Simulation summary

According to HSE06, with a whole hole, Ni1 O4 S1 in Cmcm (element: O, hole: whole) has a position of the first maximum in the first derivative of the HSE06 O K-edge XAS spectrum of 532.7 eV, an O K-edge first-peak energy (HSE06) of 536.3 eV, a HSE06 absorption cross section at the first O K-edge peak of 1.967 Mb and a photon energy of the most intense O 1s NEXAFS resonance in HSE06 of 536.3 eV.